{"compound": "glassy WO3", "system": "reaction W-O + HF → W-F + H-O of one molecule with one W-O bond, at one 1.93 Å bond picked as typical, with the attacked W bonded to 6 O, and the leaving O to 2 W at an angle of 109° to the bond, before the molecule comes", "method": "r²SCAN+rVV10", "remark": "a learned potential made the glass; its cells are open ones, with large voids", "partial charge of the attacked tungsten from Bader analysis [e]": 3.07, "Bader charge of the leaving oxygen [e]": -1.04}